Simulation summary

Co2O(AsO4) [Pnnm] was studied in r²SCAN+U, where its number of electrons in occupied 3d states per Co atom equals 7.1, its occupied Co 3d band centre relative to the VBM equals -3.37 eV, its number of electrons in occupied 4s states per As atom equals 0.5, its occupied As 4s band centre relative to the VBM equals -10.05 eV, its number of electrons in occupied 4p states per As atom equals 1.2 and its occupied As 4p band centre relative to the VBM equals -6.21 eV.
C3H3F3LiNO3S [P21/c] was studied in r²SCAN+rVV10, where its number of electrons in occupied 2p states per C atom equals 2.3, its occupied C 2p band centre relative to the VBM equals -4.28 eV, its number of electrons in occupied 2p states per O atom equals 4.9, its occupied O 2p band centre relative to the VBM equals -2.51 eV, its number of electrons in occupied 2p states per N atom equals 3.6 and its occupied N 2p band centre relative to the VBM equals -2.00 eV.
C5H9NO2PbS [P21] was studied in r²SCAN+rVV10, where its number of electrons in occupied 3p states per S atom equals 4.4 and its occupied S 3p band centre relative to the VBM equals -1.67 eV.
Ag3PO4 [Pmn21] was studied in DFT (r2SCAN), where its number of electrons in occupied 4d states per Ag atom equals 9.9, its occupied Ag 4d band centre relative to the VBM equals -1.91 eV, its number of electrons in occupied 3p states per P atom equals 1.1, its occupied P 3p band centre relative to the VBM equals -6.04 eV, its number of electrons in occupied 2p states per O atom equals 5.1 and its occupied O 2p band centre relative to the VBM equals -3.92 eV.
Cr5Si3B [P63/mcm] was studied in DFT (r2SCAN), where its number of electrons in occupied 3d states per Cr atom equals 5.3, its normalized first moment of the occupied Cr 3d projected density of states about EF equals -2.57 eV, its number of electrons in occupied 3p states per Si atom equals 2.8, its normalized first moment of the occupied Si 3p projected density of states about EF equals -4.54 eV, its number of electrons in occupied 2p states per B atom equals 2.4 and its normalized first moment of the occupied B 2p projected density of states about EF equals -4.62 eV.
CdPdCl4 [P21/c] was studied in r²SCAN+rVV10, where its number of electrons in occupied 4d states per Cd atom equals 10, its occupied Cd 4d band centre relative to the VBM equals -8.10 eV, its number of electrons in occupied 4d states per Pd atom equals 8.8, its occupied Pd 4d band centre relative to the VBM equals -2.06 eV, its number of electrons in occupied 3p states per Cl atom equals 5.5 and its occupied Cl 3p band centre relative to the VBM equals -3.30 eV.
Within r²SCAN+rVV10, ZnSb4(NH3)6S7 [P-1] is found to have a number of electrons in occupied 2p states per N atom of 4.4, an occupied N 2p band centre relative to the VBM of -5.68 eV, a number of electrons in occupied 1s states per H atom of 0.5, an occupied H 1s band centre relative to the VBM of -7.05 eV, a number of electrons in occupied 3p states per S atom of 4.6 and an occupied S 3p band centre relative to the VBM of -1.99 eV.
Within DFT (r2SCAN), Fe4NiGe2 [R-3m] is found to have a number of electrons in occupied 3d states per Fe atom of 6.8, a normalized first moment of the occupied Fe 3d projected density of states about EF of -2.69 eV, a number of electrons in occupied 3d states per Ni atom of 8.9, a normalized first moment of the occupied Ni 3d projected density of states about EF of -2.29 eV, a number of electrons in occupied 4s states per Ge atom of 1.5 and a normalized first moment of the occupied Ge 4s projected density of states about EF of -9.85 eV.
Within DFT (r2SCAN), La3Zn2In3 [Cmcm] is found to have a number of electrons in occupied 5d states per La atom of 2.2, a normalized first moment of the occupied La 5d projected density of states about EF of -1.85 eV, a number of electrons in occupied 4f states per La atom of 0.1, a normalized first moment of the occupied La 4f projected density of states about EF of -1.16 eV, a number of electrons in occupied 3d states per Zn atom of 9.9 and a normalized first moment of the occupied Zn 3d projected density of states about EF of -7.33 eV.
InVO4 [C2/m] was studied in DFT (r2SCAN), where its number of electrons in occupied 5s states per In atom equals 0.5, its occupied In 5s band centre relative to the VBM equals -5.37 eV, its number of electrons in occupied 5p states per In atom equals 0.6, its occupied In 5p band centre relative to the VBM equals -3.69 eV, its number of electrons in occupied 3d states per V atom equals 2.9 and its occupied V 3d band centre relative to the VBM equals -3.58 eV.
KBN2H6 [P21] was studied in r²SCAN+rVV10, where its number of electrons in occupied 1s states per H atom equals 0.7 and its occupied H 1s band centre relative to the VBM equals -4.35 eV.
Within DFT (r2SCAN), ErAu3 [Pmmn] is found to have a number of electrons in occupied 5d states per Er atom of 2.3, a normalized first moment of the occupied Er 5d projected density of states about EF of -3.31 eV, a number of electrons in occupied 5d states per Au atom of 9.6 and a normalized first moment of the occupied Au 5d projected density of states about EF of -4.70 eV.
Within DFT (r2SCAN), Mn2Pd2PtAu2 [C2/m] is found to have a number of electrons in occupied 3d states per Mn atom of 5.4, a normalized first moment of the occupied Mn 3d projected density of states about EF of -3.42 eV, a number of electrons in occupied 4d states per Pd atom of 9.4, a normalized first moment of the occupied Pd 4d projected density of states about EF of -2.84 eV, a number of electrons in occupied 5d states per Pt atom of 9.2 and a normalized first moment of the occupied Pt 5d projected density of states about EF of -3.18 eV.
Tm5Co4Ge10 [P4/mbm] was studied in DFT (r2SCAN), where its number of electrons in occupied 4p states per Ge atom equals 2.8 and its normalized first moment of the occupied Ge 4p projected density of states about EF equals -3.33 eV.
Within r²SCAN+U, Ba3MnSb2O9 [C2/c] is found to have a number of electrons in occupied 5p states per Sb atom of 1.1, an occupied Sb 5p band centre relative to the VBM of -5.53 eV, a number of electrons in occupied 2p states per O atom of 5.2 and an occupied O 2p band centre relative to the VBM of -3.22 eV.
Within DFT (r2SCAN), La5InGa4 [P4/mmm] is found to have a number of electrons in occupied 5p states per In atom of 1.9, a normalized first moment of the occupied In 5p projected density of states about EF of -1.42 eV, a number of electrons in occupied 4s states per Ga atom of 1.2, a normalized first moment of the occupied Ga 4s projected density of states about EF of -5.89 eV, a number of electrons in occupied 4p states per Ga atom of 1.9 and a normalized first moment of the occupied Ga 4p projected density of states about EF of -1.43 eV.
Within DFT (r2SCAN), YPt2Cu [P4/mmm] is found to have a number of electrons in occupied 4d states per Y atom of 2.2, a normalized first moment of the occupied Y 4d projected density of states about EF of -3.93 eV, a number of electrons in occupied 5d states per Pt atom of 9.0, a normalized first moment of the occupied Pt 5d projected density of states about EF of -3.70 eV, a number of electrons in occupied 3d states per Cu atom of 9.7 and a normalized first moment of the occupied Cu 3d projected density of states about EF of -3.16 eV.
Within DFT (r2SCAN), LaCeCu2Ge2 [P-3m1] is found to have a number of electrons in occupied 4p states per Ge atom of 3.3 and a normalized first moment of the occupied Ge 4p projected density of states about EF of -2.23 eV.
Within DFT (r2SCAN), Ba10TiRu4O20 [Fmm2] is found to have a number of electrons in occupied 2p states per O atom of 5.1 and a normalized first moment of the occupied O 2p projected density of states about EF of -3.48 eV.
Y2FeCo2 [Immm] was studied in DFT (r2SCAN), where its number of electrons in occupied 4d states per Y atom equals 2.2, its normalized first moment of the occupied Y 4d projected density of states about EF equals -2.03 eV, its number of electrons in occupied 3d states per Fe atom equals 6.7, its normalized first moment of the occupied Fe 3d projected density of states about EF equals -2.55 eV, its number of electrons in occupied 3d states per Co atom equals 7.8 and its normalized first moment of the occupied Co 3d projected density of states about EF equals -2.12 eV.
Zr6CoSb2 [P-62m] was studied in DFT (r2SCAN), where its number of electrons in occupied 5p states per Sb atom equals 3.6 and its normalized first moment of the occupied Sb 5p projected density of states about EF equals -3.58 eV.
Within r²SCAN+rVV10, C22H32N4O4 [P-1] is found to have a number of electrons in occupied 2p states per N atom of 3.9 and an occupied N 2p band centre relative to the VBM of -5.66 eV.
Within r²SCAN+rVV10, K2ScP2S7 [P-1] is found to have a number of electrons in occupied 3p states per K atom of 6.0, an occupied K 3p band centre relative to the VBM of -12.82 eV, a number of electrons in occupied 3d states per Sc atom of 1.6, a number of electrons in occupied 3p states per P atom of 2.9, a number of electrons in occupied 3p states per S atom of 4.7 and an occupied S 3p band centre relative to the VBM of -2.11 eV.
TbAuAl [Pnma] was studied in DFT (r2SCAN), where its number of electrons in occupied 5d states per Tb atom equals 2.2, its normalized first moment of the occupied Tb 5d projected density of states about EF equals -2.48 eV, its number of electrons in occupied 5d states per Au atom equals 9.5, its normalized first moment of the occupied Au 5d projected density of states about EF equals -5.42 eV, its number of electrons in occupied 3p states per Al atom equals 2.5 and its normalized first moment of the occupied Al 3p projected density of states about EF equals -2.66 eV.